Simulation summary

CuSiP2 in P-4m2, tetragonal was studied in DFT-r2SCAN, where its ρλ perpendicular to the c-axis equals 16.18 10⁻¹⁶ Ω m² and its c-axis resistivity scaling figure of merit (ρ0λ) equals 31.15 10⁻¹⁶ Ω m².